Simulation summary

Al3InN4 [Cm], (010) surface, 4.8 Å film | PBEsol | surface energy: 2.06 J m-2
In3Ga2AlAs3N3 [P3m1] | PET-MAD-S 1.6 (machine-learned potential) | V/N: 18.9 Å³/atom
TaMo<sub>3</sub>Se<sub>8</sub> [Cm], atomically thin sheet, 2L | vdW-DF-C09 | calculated VBM–CBM gap: 0.00 eV
Si7Ge [P-43m] | WC | V/N: 20.7 Å³/atom